First-principles data

Within MACE-MPA-0 (machine-learned potential), Cu2OSe in P-6m2, no. 187 is found to have a lowest zone-center optical phonon frequency (negative if imaginary) of -191.8 cm^-1.
wurtzite gallium nitride in P63mc, no. 186 (+1.5% strain applied along the [11-20] axis) was studied in RPBE, where its calculated band gap E_g equals 1.5 eV. As measured, unstrained GaN (hexagonal, P63mc) has a band gap of 3.4 eV.
NbMo3N4 in P-6m2 (+2% biaxial strain in the (10-10) plane) was studied in PET-OMat-S (machine-learned potential), where its V/N equals 11 A^3/atom.
MoP in P-6m2 (+2.4% biaxial strain in the (0001) plane) was studied in optB88-vdW, where its density of states N(E) averaged over approximately E_F ± 0.2 eV equals 0.487 states/eV per atom, its average Fermi velocity equals 5.174 10⁵ m/s and its average of the two in-plane principal stresses (tension taken as positive) equals 7.723 GPa.